First-principles data

With DFT-r2SCAN, we obtain for Mo on a lattice site (14-fold site) in δ-Cr (substituted fraction x = 1/32) a substitution energy of 0.44 eV. Calculations on a neutral Mo antisite on the Cl site (site 3 of 3) in Cl3MoS2 (P21/c) (24-atom host supercell) with rVV10 yield a theoretical gap between filled and empty levels of 0.000 eV. With DFT-PBEsol, we obtain for AlInLa2Pd4 (P-3m1) (remark: without LO-TO splitting) a top optical phonon of 244 cm⁻¹. With DFT-PBEsol, we obtain for O substituting for N (site 3 of 6) in Al2B3N6Sc (Cm) (O doping level: 16.7%) a lattice constant a of 11.09 Å, a lattice constant b of 2.804 Å, a lattice constant c of 6.877 Å, a mean distance from the doped site to its 2 nearest neighbours of 1.622 Å and a change in volume per atom of 1.213 %. Calculations on a neutral Se antisite on the Sc site (site 1 of 2) in AsSb3Sc6Se2 (C2/m) (36-atom host supercell) with DFT-HSE06 yield a density of states within about 0.4 eV of the Fermi level of 0.307 states/eV per atom. Calculations on AsRhS (Pmn21) with SOGGA (remark: doubtful: it includes the strain energy of another functional's geometry) yield an energy of formation of -0.66 eV per atom. With DFT-r2SCAN, we obtain for CuPt2W (Cmmm) a lattice constant a of 3.925 Å, a lattice constant b of 3.930 Å, a lattice constant c of 7.453 Å, a density of 18.42 g/cm³, a mean distance to the nearest neighbour of 2.690 Å and a mean distance from W to its 12 nearest neighbours of 2.752 Å. With DFT (LDA), we obtain for a two-dimensional crystal of PdTe6V2 a work function of 5.00 eV. With N12, we obtain for a (100)-oriented CaPt3Si surface (I4mm) (6.0-Å-thick slab) a density of states within about 0.2 eV of the Fermi level of 0.321 states/eV per atom. Calculations on a neutral Cl vacancy (site 3 of 6) in Li2AgMnCl6 (P1) (30-atom cell) with DFT (LDA) yield a net spin moment of the cell of 13 μB and a largest spin moment on one atom of 4.222 μB. Calculations on Cl substituting for Se (site 1 of 2) in S4Se2Sn3 (P3m1) (substituted fraction x = 1/14) with DFT (LDA) (remark: doubtful: it includes the strain energy of another functional's geometry) yield a substitution energy of -1.13 eV. Calculations on a neutral La antisite on the Al site (6-fold site) in Al7Cu2LaY2 (C2/m) (36-atom cell, chemical potentials of the pure elements) with DFT-PBEsol yield a defect formation energy of 2.93 eV. Calculations on CoGaMnRh (F-43m) with DFT-r2SCAN yield a density of states within about 0.4 eV of the Fermi level of 0.683 states/eV per atom, a spin polarisation near the Fermi level of -0.09 % and a largest spin moment on one atom of 3.495 μB. Calculations on neutral F at an interstitial site in clinopyroxene Ge2InNaO6 (40-atom host supercell) with DFT-HSE06 yield a theoretical widest gap near the Fermi level of 2.983 eV, a theoretical gap between filled and empty levels of 2.983 eV, a net spin moment of the cell of 1 μB and a largest spin moment on one atom of 0.775 μB. Calculations on a (10-10)-oriented Ga3RhY2 surface (P63/mmc) (14.2-Å-thick slab) with vdW-DF-C09 (remark: doubtful: it includes the strain energy of another functional's geometry) yield a surface energy of 1.44 J/m². With DFT-HSE06, we obtain for the (0001) surface of RhAl3 (P63/mmc) (15.5 Å film) a density of states within about 0.2 eV of the Fermi level of 0.407 states/eV per atom.